First-principles data

huntite-type YGa3(BO3)4 in R32 by r²SCAN => hole effective mass mh* in the (001) plane 4.0 m_0, mh* along c 13 m_0